Formula  Space group  Case  Functional  Remark  Migration barrier at a hydrostatic volumetric strain of -1.5% [eV]  Migration barrier at a hydrostatic volumetric strain of +1.5% [eV]  Lowest migration barrier over all orientations under -2% biaxial strain in the (001) plane [eV]  Lowest migration barrier over all orientations under +2% biaxial strain in the (001) plane [eV]  Minimum hopping barrier among orientations at ε = -1% under uniaxial stress σ ∥ [110] [eV]  Minimum hopping barrier among orientations at ε = +1% under uniaxial stress σ ∥ [110] [eV]
zinc-blende InP  F-43m  Pd migration by the interstitial mechanism, path: the lowest for long-range travel, charge 0  r²SCAN  this method missed its lab check  0.589  0.582  0.565  0.556  0.565  0.564